Calculated properties

With PBE+D3(BJ), we obtain for the tungsten molybdenum sulfide W₃MoS₈ (P6̄m2, #187) ((0001) in-plane biaxial strain of -0.75%) a volume per atom of 17.2 Å³/atom.
With MACE-MPA-0 (machine-learned potential), we obtain for the indium gallium phosphide InGa₄P₅ (I4̄, #82) a volume per atom of 22.0 Å³/atom.
Calculations on InGaSSe (P3̄m1, #164) (+3.6% equibiaxial strain in (0001), other strain components zero) with PET-MAD-S 1.6+D3(BJ) (machine-learned potential) (remark: without LO-TO splitting) yield a maximum zone-center phonon frequency (no LO-TO splitting) of 289 cm⁻¹.
With PBE+U, we obtain for Mg3FeRh8O16 (Cm) a calculated Eg sampled on the k-grid (possibly larger than the full-zone gap, set to 0 when less than 0.1 eV) of 1.10 eV.
Calculations on the zirconium molybdenum nitride ZrMoN₂ (R3̄m, #166) ((0001) in-plane biaxial strain of -1.5%) with WC yield a DOS near EF (about ±0.2 eV) of 0.507 states/eV per atom.
With r2SCAN meta-GGA, we obtain for Lu2TaNbO8 (Immm) (+2.4% uniaxial strain along [001]) a calculated band gap of 2.81 eV.
With GW (G₀W₀@PBEsol), we obtain for anatase TiO2 (I41/amd) (-1.2% biaxial strain in the (001) plane) a calculated band gap of 3.77 eV. Experimentally, unstrained TiO2 (anatase, I41/amd) has a band gap of 3.2 eV (bulk value).
Calculations on CdS (P63mc) with DFT (PBEsol) yield a CBM effective mass of 0.11 mₑ. In the lab, CdS (phase not stated) shows an electron mass of 0.21 m_e (weighted average over directions).